Simulation summary

compound, symmetry, functional, remark, energy of mixing from Au4GeSb3 and Ag4GeSb3 in the Pm-3m structure [meV/atom]
Ag2Au2GeSb3, P4/mmm, rMS-RPBEl, doubtful: it includes the strain energy of another functional's geometry, 5.497